Ta₂W₂CN₃ (space group Fmm2) by PET-MAD-S 1.6 (machine-learned potential) -> transverse wave speed c_T in a polycrystalline solid 3.423 km/s, Debye temperature derived from elastic moduli 514.7 K
CsKRb₂I₂Br₂ (space group I-4m2) by PET-OMat-S+D3(BJ) (machine-learned potential) -> transverse wave speed c_T in a polycrystalline solid 1.277 km/s, Debye temperature derived from elastic moduli 118.1 K